gas-phase dissociative electron attachment e⁻ + Ge(allyl)Cl3 → GeCl3⁻ + allyl
functional: ωB97M-V//ωB97X-D3(BJ)
remark: not checked against measurements
0 K thermochemical threshold energy: -1.21 eV